Simulation summary

Nb8Ir [I4/mmm, no. 139] by r²SCAN → ε″ (interband, 0.5 eV) 125, ε″ (interband, 0.75 eV) 77, ε″ (interband, 1 eV) 50, ε″ (interband, 1.25 eV) 41, ε″ (interband, 1.5 eV) 36, ε″ (interband, 2 eV) 28
WFeNi2 [I-4m2, no. 119] by r²SCAN → ε″ (interband, 3 eV) 31, ε″ (interband, 5 eV) 11
Nb6VPt [Pm-3, no. 200] by r²SCAN → ε″ (interband, 0.5 eV) 111, ε″ (interband, 0.75 eV) 70, ε″ (interband, 1 eV) 73, ε″ (interband, 1.25 eV) 57, ε″ (interband, 1.5 eV) 43, ε″ (interband, 2 eV) 35
CsTl5Bi2 [Immm] by r2SCAN+rVV10 → ε″ (interband, 3 eV) 16, ε″ (interband, 5 eV) 2.9
Sc2IrSn [P4/mmm, no. 123] by r²SCAN → ε″ (interband, 0.5 eV) 15, ε″ (interband, 0.75 eV) 24, ε″ (interband, 1 eV) 27, ε″ (interband, 1.25 eV) 34, ε″ (interband, 1.5 eV) 32, ε″ (interband, 2 eV) 21
Dy2Pd2Pb [P4/mbm, no. 127] by r²SCAN → ε″ (interband, 3 eV) 15, ε″ (interband, 5 eV) 6.6
Ca2Pt4P3 [I-4m2, no. 119] by r²SCAN → ε″ (interband, 3 eV) 11, ε″ (interband, 5 eV) 6.8
Tl6Te3S [C2/m, no. 12] by r2SCAN+rVV10 → ε″ (interband, 0.5 eV) 1.7, ε″ (interband, 0.75 eV) 7.2, ε″ (interband, 1 eV) 7.1, ε″ (interband, 1.25 eV) 8.9, ε″ (interband, 1.5 eV) 12, ε″ (interband, 2 eV) 19